Calculated properties

Compound & Space group & Functional & Electron-phonon resistivity at 300 K [μΩ-cm] \\
\hline
SrAuPtSi2 & I-4m2 & DFT-PBEsol & 35.2 \\